{"compound": "Y2Cr2C3", "space_group": "C2/m", "method": "PBEsol+DMFT", "highest long-lived on-site d-electron moment in the paramagnetic (PM) phase [μ_B]": 0.268, "largest equal-time local magnetic moment of any d shell [μ_B]": 1.892}